With r2SCAN+U, we obtain for Ca2Mn3O8 (C2/m, no. 12) a mass density of 4.13 g/cm3 and an energy above the convex hull of competing phases of -53 meV atom⁻¹. Calculations on Ga5Ge2 (Aem2, no. 39) (spin-unpolarized) with r2SCAN yield a mass density of 4.90 g/cm3 and an E_coh of 3.12 eV per atom. With r2SCAN, we obtain for Sc2Ir (I4/mcm, no. 140) a mass density of 7.78 g/cm3, an energy above the convex hull of competing phases of 27 meV atom⁻¹, an E_coh of 5.87 eV per atom and a total DOS at the Fermi energy of 1.11 per eV per atom. Calculations on BaCo2SnN2 (P1) with r2SCAN yield a mass density of 6.10 g/cm3, an energy above the convex hull of competing phases of 209 meV atom⁻¹, an E_coh of 4.19 eV per atom and a total DOS at the Fermi energy of 0.52 per eV per atom.